Calculated properties

r²SCAN+U predicts that Ni3PaO6 (R3) has a m* of holes parallel to the (001) plane of 3.1 m₀ and a mh* along c of 3.2 m₀.